{"compound": "CdHgZn2Te4", "space_group": "P-42m", "method": "PBE0", "bulk modulus [GPa]": 44}
{"compound": "Sr3Ga2SnGe", "space_group": "Imm2", "method": "PBEsol", "bulk modulus [GPa]": 42}
{"compound": "WTi4C5", "space_group": "I4/m", "method": "PBEsol", "bulk modulus [GPa]": 298}
{"compound": "CdZn4S4Se", "space_group": "I-4m2", "method": "SevenNet-0 (machine-learned potential)", "bulk modulus [GPa]": 65}
{"compound": "Ca4Pt2FeNiN2", "space_group": "I4/mmm", "method": "PBEsol", "bulk modulus [GPa]": 92}
{"compound": "defect chalcopyrite zinc aluminum telluride", "method": "PBEsol", "bulk modulus [GPa]": 34}
{"compound": "Mn3Sn2Al", "space_group": "Cmmm", "method": "PBEsol", "remark": "not the ground state", "bulk modulus [GPa]": 107}
{"compound": "Au3B2", "space_group": "R-3c", "method": "PBEsol", "bulk modulus [GPa]": 178}
{"compound": "YIn2S3", "space_group": "P-3m1", "method": "r2SCAN", "bulk modulus [GPa]": 48}
{"compound": "MgB2GeN4", "space_group": "I-42m", "method": "PET-OMat-S (machine-learned potential)", "bulk modulus [GPa]": 232}
{"compound": "ZrAu3", "space_group": "I4/mmm", "method": "PBEsol", "bulk modulus [GPa]": 170}
{"compound": "YCuGa5", "space_group": "P4/mmm", "method": "HSE06", "bulk modulus [GPa]": 74}
{"compound": "Tl2MoO2S2", "space_group": "C2/c", "method": "PBEsol", "bulk modulus [GPa]": 17}
{"compound": "Hf4Ga2CN", "space_group": "P-3m1", "method": "PET-MAD-S 1.6 (machine-learned potential)", "bulk modulus [GPa]": 148}
{"compound": "SnGeSSe3", "space_group": "P3m1", "method": "rVV10", "bulk modulus [GPa]": 36}
{"compound": "Hf2SSeTe2", "space_group": "P3m1", "method": "rVV10", "bulk modulus [GPa]": 33}